| formula | symmetry | functional | remark | net magnetization [μB per atom] |
|---|---|---|---|---|
| Be2SrN2 | I4/mcm, #140 | r2SCAN+rVV10 | - | 0.00 |
| SnRhMg | Pnma, #62 | PBEsol | - | 0.00 |
| VNbO5 | Cm, #8 | r2SCAN+D4 | - | 0.00 |
| cubic perovskite SrRbCl3 | - | r2SCAN | - | 0.00 |
| Li6SnGe2O9 | C2 | r2SCAN | - | 0.00 |
| RhThSb | Pnma, #62 | r2SCAN | - | 0.00 |
| TcMgLi3O6 | C2, #5 | r2SCAN+rVV10 | - | 0.00 |
| ZrCaN2 | R-3m, #166 | r2SCAN | - | 0.00 |
| ZnNiSb2F16 | P21/c | r2SCAN+rVV10 | - | 0.00 |
| NaScMo2O8 | C2/c | r2SCAN | - | 0.00 |
| MgNaH3 | Fd-3m, #227 | r2SCAN | - | 0.00 |
| Mg3H | P6_3/m, #176 | r2SCAN | - | 0.00 |
| TmBO3 | C2/c, #15 | r2SCAN | 4f moments left out | 0.00 |
| AlTlO2 | I-42d, #122 | HSE06 | - | 0.00 |
| alpha-YSF | P4/nmm | r2SCAN | - | 0.00 |
| AcYSe2 | R-3m, #166 | r2SCAN | - | 0.00 |